Computed values

- Zn impurity at the (11-24) symmetric tilt boundary with [1-100] tilt axis in hexagonal close-packed Ru, substituting for Ru 2.6 Å from the boundary plane, one solute atom per 0.65 nm²: r²SCAN (remark: this method missed its lab check) segregation energy from a substitutional site in bulk Ru (negative if bound) 0.00 eV